First-principles data

P substituting for S (site 1 of 2) in Ag2HgSnS3Se (Cm) (1 in 12) was studied in r2SCAN+D3(BJ)-ATM, where its cell spin magnetic moment equals 0.990 μB and its maximum spin magnetic moment on a single atom equals 0.288 μB.